Q: What does HSE06+D3(BJ) give for Te_i[0] in Hf4Se7Te (P3m1, no. 156) (36-atom cell)?
A: The average DOS within approximately ±0.4 eV of the Fermi level is 0.069 states/eV per atom.